Simulation summary

crystal & space group & functional & volume per atom [Å³/atom] \\
\hline
hexagonal GdRh3 & No. 194 & DFT-r2SCAN & 17.2 \\